{"compound": "Fe₉Ca₄O₁₇", "space_group": "P1", "method": "r2SCAN+U", "minimum iron–oxygen bond distance d_min [Å]": 1.85, "minimum calcium–oxygen bond distance d_min [Å]": 2.24}
{"compound": "Rb10SrSn12", "space_group": "I-43m", "method": "r²SCAN", "NN Sn–Sn separation [Å]": 2.94, "minimum strontium–tin bond distance d_min [Å]": 3.51, "minimum rubidium–tin bond distance d_min [Å]": 3.79}
{"compound": "Ti₃Ba₄O₁₀", "space_group": "I4/mmm", "method": "r²SCAN", "minimum titanium–oxygen bond distance d_min [Å]": 1.93, "minimum barium–oxygen bond distance d_min [Å]": 2.75}
{"compound": "Ga₂CaBa₂P₄", "space_group": "C2/m", "method": "r2SCAN+rVV10", "minimum gallium–phosphorus bond distance d_min [Å]": 2.30, "minimum calcium–phosphorus bond distance d_min [Å]": 2.88, "minimum barium–phosphorus bond distance d_min [Å]": 3.22}